Calculated properties

We ran GGA-PBE on the (110) rock-salt barium oxide surface [Fm-3m, #225] (9.8 Å thick layer) and found that its E_vac − E_CBM is 1.28 eV. Experiment gives BaO (Fm-3m) an electron affinity of 1 eV (single crystal, approximate value, optical).

We ran GGA-PBEsol on the (110) surface of SnGe [F-43m] (8.6 Å film, hydrogen-capped) and found that its E_vac − E_CBM is 3.78 eV.